First-principles data

Q: What does DFT-r2SCAN give for V substituting for Si at an a-type threading edge dislocation (TED) in CSi in P63mc (4H form, slip vector 1/3⟨11-20⟩ on (1-100), line sense along [0001], best core structure found by energy, defect repeat distance along the line 10.1 Å) (remark: an electronic state is unsure)?
A: The shortest interatomic distance from V in the bulk crystal (charge state 0) is 1.96 angstrom, the q_Löwdin(V), bulk, defect charge 0 is 1.13 e, the m_Hirshfeld(V) in the bulk, q = 0 is 0.92 Bohr magnetons and the V_rel in bulk (charge state 0) is 3.9 Å^3.